DFT results

We ran SevenNet-l3i5 (machine-learned potential) on CsRb2ScP2O8 [P-3m1] and found that its bulk modulus is 58 GPa.
We ran MN15 on Ag2Al2Se3Te [C2] (-2% biaxial strain in the (001) plane) and found that its theoretical smallest direct gap is 3.564 eV.
When Y2SnSe4 [C2/m] is calculated with HISS+SOC, the theoretical smallest direct gap is 2.047 eV.
When CaPbSSe [R3m] is calculated with PBEsol, the density is 5.798 g/cm³, the mean distance to the nearest neighbour is 2.903 Å, the lattice constant a is 4.152 Å, the lattice constant c is 20.62 Å and the mean distance from the Ca site to its 6 nearest neighbours is 2.893 Å.